vapor-phase conversion of TiF₄ and SiH₂Cl₂ into TiClF₃ and SiH₂ClF by exchange of ligands | PBE0-D3(BJ)//ωB97X-D3(BJ) (remark: not checked against measurements) | ΔH of reaction at 298 K -13.3 kJ/mol
normal Ge-Ge bond near the interface between Ge(001) and GeO₂, 1.1 Å into the Ge from interface 1, total charge 0, reaction: Ge-Ge + H2 → Ge-H + H-Ge | r2SCAN + harmonic transition-state theory (remark: one path at one site in one model; the reactants have a lower arrangement; only H's modes are counted; no tunnelling; not checked against measurements) | H/D KIE for the forward step at 125 °C 3.7 | H/D KIE for the forward step at 400 °C 2.6
reaction Ir(Me-amd)(CO)2* → Ir(CO)2* + Me-amd* on Ir(111), Me-amd: N,N'-dimethylacetamidinate | harmonic transition-state theory on r2SCAN+rVV10//rev-vdW-DF2 (remark: the same calculation in rev-vdW-DF2 missed its lab check on barriers; DFT didn't follow the whole path) | log₁₀ of the forward rate constant kf (s⁻¹) at 200 °C 7.7 | log₁₀ of the forward rate constant kf (s⁻¹) at 300 °C 8.2 | log₁₀ of the forward rate constant kf (s⁻¹) at 400 °C 8.5 | log10 of the site-normalized backward rate constant in s⁻¹ at unit coverages, 300 °C 7.6 | log10 γ at 300 °C, γ = reaction probability per gas-surface collision 0.0
InGaZnO₄ in a low-density amorphous state at 4.75 g/cm³, Ga atom (neighbours O at 1.85, 1.88 and 1.90 Å; H at 1.53 Å; nearest metal Ga at 2.97 Å; 1.53 Å from the defect) at interstitial H (charge -1; as H on metal; nearest metals Ga at 1.5 Å, In at 3.0 Å, Ga at 3.2 Å, Ga at 3.4 Å and Ga at 3.5 Å) | HSE06 on r2SCAN geometries (remark: such values missed their lab check; a learned potential made the glass; usually not the lowest form at this charge) | C_Q (e²qQ/h) of ⁷¹Ga -32.3 MHz | quadrupolar asymmetry parameter ηQ 0.28